First-principles data

| Formula | Symmetry | Case | Theory | Remark | Energy of formation [eV] |
|---|---|---|---|---|---|
| Cu4In3Sn | Pmm2 | neutral In-on-Sn antisite, 32-atom cell, from the pure elements | AM05 | doubtful: it includes the strain energy of another functional's geometry | 0.11 |
| RhY₃Ge₃ | P1̄, triclinic | neutral v_Ge (next to 1 Ge, 1 Rh and 7 Y), 28-atom supercell, referenced to the pure elements | r2SCAN+rVV10+SOC | doubtful: it includes the strain energy of another functional's geometry | 3.29 |